compound; case; method; remark; result
LaAlO3 perovskite; epitaxial (110) film, 0% in-plane biaxial strain, R-3c symmetry, axes a_pc ≤ b_pc; PBEsol on r²SCAN+rVV10 geometries; "not checked against measurements; its symmetry isn't settled"; "mean Born effective charge of La along a 4.44 e; mean Born effective charge of La along b 4.44 e; mean Born effective charge of La along c 4.45 e; mean Born effective charge of Al along a 2.91 e; mean Born effective charge of Al along b 2.91 e; mean Born effective charge of Al along c 2.91 e"
perovskite LaScO3; (001) film at -1% biaxial strain, space group P21/m, pseudocubic axes a ≤ b; PBEsol on r²SCAN+rVV10 geometries; not checked against measurements; "mean Born effective charge of La along a 4.30 e; mean Born effective charge of La along b 3.98 e; mean Born effective charge of La along c 4.33 e; mean Born effective charge of Sc along a 4.10 e; mean Born effective charge of Sc along b 4.06 e; mean Born effective charge of Sc along c 4.01 e"
LaLuO3 perovskite; epitaxial (001) film, +1% in-plane biaxial strain, P21/m symmetry, axes a_pc ≤ b_pc; PBEsol on r²SCAN+rVV10 geometries; not checked against measurements; "mean Born effective charge of La along a 4.30 e; mean Born effective charge of La along b 3.79 e; mean Born effective charge of La along c 4.28 e; mean Born effective charge of Lu along a 3.82 e; mean Born effective charge of Lu along b 3.79 e; mean Born effective charge of Lu along c 3.85 e"